Simulation summary

## Na2BaZn (P4mm)
r²SCAN results
density ρ: 2.89 g/cm³
E<sub>coh</sub>: 1.42 eV/atom
total DOS at the Fermi energy: 0.392 per eV per atom

## Bi<sub>2</sub>Po (P-3m1)
r²SCAN results
density ρ: 9.30 g/cm³
energy relative to competing phases: 6 meV/atom
E<sub>coh</sub>: 2.34 eV/atom
total DOS at the Fermi energy: 0.04 per eV per atom

## AuSc<sub>2</sub>Tc (P4/mmm)
r²SCAN results
density ρ: 8.92 g/cm³
energy relative to competing phases: 11 meV/atom
E<sub>coh</sub>: 5.03 eV/atom
total DOS at the Fermi energy: 0.50 per eV per atom

## CsRbPd2Te4 (C2221)
r²SCAN results
density ρ: 5.24 g/cm³
energy relative to competing phases: 33 meV/atom
E<sub>coh</sub>: 3.07 eV/atom

## BeO<sub>6</sub>Si<sub>2</sub>Zn (R-3)
r2SCAN+rVV10 results
density ρ: 3.02 g/cm³
E<sub>coh</sub>: 5.93 eV/atom

## LaLuBiO2 (C2/m)
r2SCAN+rVV10 results
density ρ: 8.79 g/cm³
energy relative to competing phases: 31 meV/atom
E<sub>coh</sub>: 6.34 eV/atom
total DOS at the Fermi energy: 0.06 per eV per atom

## F<sub>2</sub>LiNbO<sub>2</sub> (I-4m2)
r2SCAN+rVV10 results
density ρ: 3.96 g/cm³
energy relative to competing phases: 41 meV/atom
E<sub>coh</sub>: 5.75 eV/atom

## Ge<sub>3</sub>Li<sub>3</sub>Mg<sub>2</sub>Pd<sub>3</sub> (P3m1)
r²SCAN results
density ρ: 5.93 g/cm³
E<sub>coh</sub>: 3.44 eV/atom
total DOS at the Fermi energy: 0.301 per eV per atom